First-principles data

| Formula | Symmetry | Theory | Result |
|---|---|---|---|
| Li7B18Cl | Amm2 | r²SCAN | nearest neighbours (B–B) 1.70 Å; nearest neighbours (Li–B) 2.25 Å; nearest neighbours (Li–Cl) 2.34 Å |
| CaEu2Te3 | P-3m1 | r2SCAN+rVV10 | nearest neighbours (Ca–Te) 3.19 Å; nearest neighbours (Eu–Te) 3.25 Å |
| C10H12O3 | P-1, #2 | r2SCAN+rVV10 | nearest neighbours (H–O) 1.02 Å; nearest neighbours (C–H) 1.08 Å; nearest neighbours (C–O) 1.23 Å; nearest neighbours (C–C) 1.39 Å |
| Cs2LiRuI6 | P-3m1 | r2SCAN+rVV10 | nearest neighbours (Ru–I) 2.73 Å; nearest neighbours (Li–I) 2.90 Å; nearest neighbours (Cs–I) 4.00 Å |